DFT results

orthorhombic Mo$_{2}$NbTa (Pmmm) by PBEsol -> heat of formation -0.09 eV/atom
Ga4Al2N3P3 (P3m1) by LDA -> heat of formation -0.51 eV/atom
Cd3Zn2S3Se2 (Cm) by PET-MAD-S 1.6 (machine-learned potential) -> heat of formation -0.85 eV/atom
Si7C6Ge (R3m) by PBEsol (remark: doubtful: it includes the strain energy of another functional's geometry) -> heat of formation -0.09 eV/atom
MgCdSe2 (P3m1), P3m1 order with 25% unlike pairs by PBE -> heat of formation -0.93 eV/atom
orthorhombic GeHf$_{2}$O$_{8}$Si (Cmm2) by LDA (remark: doubtful: it includes the strain energy of another functional's geometry) -> heat of formation -3.13 eV/atom
Sr2FeVO6 (P4/mmm) by PBEsol -> heat of formation -2.53 eV/atom
SiO2 (C2221) by LDA -> heat of formation -3.00 eV/atom [measured: SiO2 (phase not stated): formation enthalpy = -217.7 kcal/mol, or -3.147 eV/atom (298 K, crystalline)]
As3AlB2N6 (Amm2) by SevenNet-0 (machine-learned potential) (remark: doubtful: it includes the strain energy of another functional's geometry) -> heat of formation 0.17 eV/atom
MoTe$_{4}$W, isolated sheet by PBE -> heat of formation -0.17 eV/atom
cubic Al$_{2}$GaK (F$\bar{4}$3m) by PBEsol -> heat of formation 0.29 eV/atom
GaAlN2 (Pmn21) by PBE+D3(BJ) -> heat of formation -1.03 eV/atom